Simulation summary

r2SCAN+rVV10 gives one K atom on free-standing graphene with a divacancy whose 4 rim atoms are replaced by O (where it lands) (remark: this method missed its lab check) an out-of-plane distance from the center plane of the sheet of 1.86 Å.
r2SCAN+rVV10 predicts that one Xe atom on free-standing graphene with a six-atom hole (one ring) whose 6 rim atoms each carry one H (in its physisorption well) has a vertical distance from the central plane of the sheet of 2.83 Å, a lateral separation from the defect centre of 0.10 Å, a Bader effective charge of Xe of 0.02 e, a minimum interatomic distance d<sub>min</sub> between guest xenon and the sheet's hydrogen of 3.38 Å, a displacement of the most displaced sheet atom of 0.11 Å and a total magnetic moment of 0.00 μB.
r2SCAN+rVV10 predicts that single Al atom on freestanding 1T-PtS<sub>2</sub> monolayer with two S vacancies at nearest sites on opposite faces (at the global minimum of the potential energy surface) (remark: a lower state that displaces an atom of the sheet isn't counted) has an out-of-plane distance from the center plane of the sheet of 0.68 Å, a Q<sub>B</sub>(Al) of 2.33 e, a Hirshfeld magnetic moment of Al of 0.00 μB, a net spin moment of 1 μB, a minimum Al–S distance of 2.22 Å and a minimum Al–Pt distance of 2.29 Å.
r2SCAN+rVV10 predicts that single-atom Al on a suspended graphene sheet with a 4O-substituted divacancy rim (at the global minimum of the potential energy surface) has an out-of-plane distance from the center plane of the sheet of 0.78 Å, a Q<sub>B</sub>(Al) of 1.76 e, a Hirshfeld magnetic moment of Al of 0.65 μB, a net spin moment of 1 μB, a minimum Al–O distance of 1.75 Å and a minimum Al–C distance of 1.98 Å.
rev-vdW-DF2 gives single Ga atom on free-standing monolayer 1H-TaS<sub>2</sub> with a single Ta vacancy (at the global minimum of the potential energy surface) an out-of-plane distance from the center plane of the sheet of 0.93 Å, a Q<sub>B</sub>(Ga) of 1.10 e, a Hirshfeld magnetic moment of Ga of 0.00 μB, a net spin moment of 0 μB and a minimum Ga–S distance of 2.27 Å.
r2SCAN+rVV10 predicts that single Sn atom on freestanding monolayer 1H-MoS<sub>2</sub> with a top-and-bottom S pair both substituted by O (at the energy maximum along the penetration reaction coordinate) has an out-of-plane distance from the center plane of the sheet of 1.15 Å, a Q<sub>B</sub>(Sn) of 1.17 e, a Hirshfeld magnetic moment of Sn of 0.00 μB, a net spin moment of 0 μB, a minimum Sn–O distance of 1.92 Å and a minimum Sn–Mo distance of 2.56 Å.
r2SCAN+rVV10 gives single W atom on freestanding pristine monolayer 1H-WS<sub>2</sub> (at the global minimum of the potential energy surface) (remark: a lower state that displaces an atom of the sheet isn't counted) an out-of-plane distance from the center plane of the sheet of 1.56 Å, a Q<sub>B</sub>(W) of 0.87 e, a Hirshfeld magnetic moment of W of 0.00 μB, a net spin moment of 0 μB, a minimum W–S distance of 2.29 Å and a shortest W-W distance of 2.34 Å.
r2SCAN+rVV10 predicts that one V atom on free-standing graphene with a single C vacancy (at the transition state for passing through) has an out-of-plane distance from the center plane of the sheet of 0.26 Å, a Q<sub>B</sub>(V) of 1.48 e, a Hirshfeld magnetic moment of V of 0.94 μB, a net spin moment of 1 μB, a minimum V–C distance of 1.79 Å and an energy cost of deforming the sheet of 2.76 eV.
r2SCAN+rVV10 gives lone Li atom on a substrate-free pristine 1T-TiS<sub>2</sub> single layer (at its landing site) (remark: this method missed its lab check) an out-of-plane distance from the center plane of the sheet of 2.73 Å.
r2SCAN+rVV10 gives a single Pb adatom on free-standing graphene with a divacancy whose reconstruction gives three five-membered and three seven-membered rings (at its landing site) (remark: this method missed its lab check) an out-of-plane distance from the center plane of the sheet of 2.24 Å.
r2SCAN+rVV10 gives lone Hf atom on a substrate-free pristine 1T-PtS<sub>2</sub> single layer (at the global minimum of the potential energy surface) an out-of-plane distance from the center plane of the sheet of 0.33 Å, a Q<sub>B</sub>(Hf) of 2.16 e, a Hirshfeld magnetic moment of Hf of 0.00 μB, a net spin moment of 0 μB, a minimum Hf–S distance of 2.43 Å and a minimum Hf–Pt distance of 2.51 Å.
r2SCAN+rVV10 predicts that single Hf atom on unsupported 1H-phase WS<sub>2</sub> monolayer with a pore left by removing one W and its full shell of six S (at the energy maximum along the penetration reaction coordinate) has an out-of-plane distance from the center plane of the sheet of 0.00 Å, a Q<sub>B</sub>(Hf) of 1.28 e, a Hirshfeld magnetic moment of Hf of 0.31 μB, a net spin moment of 2 μB, a minimum Hf–W distance of 3.02 Å and an energy cost of deforming the sheet of 0.40 eV.
r2SCAN+rVV10 predicts that a single In atom on free-standing graphene with a four-atom hole made by removing one C and the three atoms bonded to it, whose 6 rim atoms each carry one H (at the energy maximum along the penetration reaction coordinate) has an out-of-plane distance from the center plane of the sheet of 0.40 Å, a Q<sub>B</sub>(In) of 0.74 e, a Hirshfeld magnetic moment of In of 0.02 μB, a net spin moment of 1 μB, a minimum In–C distance of 2.39 Å and an energy cost of deforming the sheet of 1.57 eV.
r2SCAN+rVV10 predicts that single Pt atom on freestanding 1T-TiS<sub>2</sub> monolayer with two S vacancies at nearest sites on opposite faces (at the energy maximum along the penetration reaction coordinate) has an out-of-plane distance from the center plane of the sheet of 0.86 Å, a Q<sub>B</sub>(Pt) of -0.47 e, a Hirshfeld magnetic moment of Pt of 0.22 μB, a net spin moment of 1.99 μB, a minimum Pt–Ti distance of 2.45 Å and a minimum Pt–S distance of 2.49 Å.
r2SCAN+rVV10 gives an Ca adatom on substrate-free graphene with a 5/7-ring tilt grain boundary of misorientation 21.8° (at its landing site) (remark: this method missed its lab check) an out-of-plane distance from the center plane of the sheet of 1.86 Å.
r2SCAN+rVV10 gives one Cr atom on free-standing graphene with a divacancy whose 4 rim atoms are replaced by O (at the transition state for passing through) an out-of-plane distance from the center plane of the sheet of 0.00 Å, a Q<sub>B</sub>(Cr) of 1.45 e, a minimum Cr–O distance of 1.93 Å and an energy cost of deforming the sheet of 0.78 eV.
r2SCAN+rVV10 gives one Pt atom on free-standing graphene with a single C vacancy, at 6% biaxial tension (where it lands) (remark: this method missed its lab check) an out-of-plane distance from the center plane of the sheet of 0.81 Å.
r2SCAN+rVV10 gives single Ag atom on freestanding pristine monolayer 1H-MoS<sub>2</sub> (at its landing site) (remark: this method missed its lab check) an out-of-plane distance from the center plane of the sheet of 3.57 Å.
r2SCAN+rVV10 gives single-atom Rh on a suspended graphene sheet with a 4O-substituted divacancy rim (at the energy maximum along the penetration reaction coordinate) an out-of-plane distance from the center plane of the sheet of 1.94 Å, a Q<sub>B</sub>(Rh) of 0.38 e, a minimum Rh–C distance of 1.84 Å, a minimum Rh–O distance of 1.95 Å and an energy cost of deforming the sheet of 3.58 eV.
r2SCAN+rVV10 predicts that one Ag atom adsorbed on 4% biaxially tensile-strained free-standing pristine monolayer h-BN (at its landing site) (remark: this method missed its lab check) has an out-of-plane distance from the center plane of the sheet of 2.64 Å.
r2SCAN+rVV10 gives one Ni atom on substrate-free graphene with a V<sub>6</sub> hole (one C6 ring removed) and one H attached to each of its 6 rim atoms (at its landing site) (remark: this method missed its lab check) an out-of-plane distance from the center plane of the sheet of 1.41 Å.
r2SCAN+rVV10 gives one Zr atom on free-standing graphene with a six-atom hole (one ring) whose 6 rim atoms each carry one H (where it lands) (remark: this method missed its lab check) an out-of-plane distance from the center plane of the sheet of 1.80 Å.
r2SCAN+rVV10 predicts that Ru single atom on freestanding 1H-MoS<sub>2</sub> (monolayer) with a 21.8° tilt grain boundary of 5-7 dislocation cores and S-S bonds (at the energy maximum along the penetration reaction coordinate) has an out-of-plane distance from the center plane of the sheet of 0.74 Å, a Q<sub>B</sub>(Ru) of 0.45 e, a Hirshfeld magnetic moment of Ru of 0.92 μB, a net spin moment of 4 μB, a minimum Ru–S distance of 2.29 Å and a minimum Ru–Mo distance of 2.63 Å.
r2SCAN+rVV10 predicts that single Re atom on freestanding 1T-HfS<sub>2</sub> monolayer with two S vacancies at nearest sites on opposite faces (at its landing site) (remark: this method missed its lab check) has an out-of-plane distance from the center plane of the sheet of 1.41 Å.